Calculated properties

formula	space group	system	theory	d(F–Si) to the closest Si atom [Å]	F–Si distance (2nd to 4th nearest Si atoms) [Å]
3C-SiC	F-43m	F on C's site, charge +2, 1 unpaired electron	r²SCAN	1.80	2.34